- BaSr3Si6 in Amm2: DFT (r2SCAN) theoretical energy band gap 0.00 eV
- AlBN2 in R3m, (11-20) slab, 4.3 Å film: GW (G0W0 from r²SCAN) theoretical energy band gap 3.38 eV
- Hf2N in Pnnm, (010) surface, 10.9 Å film: hybrid DFT (HSE06) theoretical energy band gap 0.00 eV
- Al2NP in Cm, (010) slab, 6.9 Å film: HISS theoretical energy band gap 2.89 eV
- BaSrRhO3 in C2/m, (100) surface, 13.0 Å film: r²SCAN+D3(BJ) theoretical energy band gap 0.00 eV
- Cu2ZnZrSe4 in I-42m: hybrid DFT (HSE06) theoretical energy band gap 1.82 eV
- lanthanum orthoantimonate in I4_1/a, (001) slab, 5.8 Å film: hybrid DFT (HSE06) theoretical energy band gap 4.67 eV
- HoAu2 in I4/mmm: TM theoretical energy band gap 0.00 eV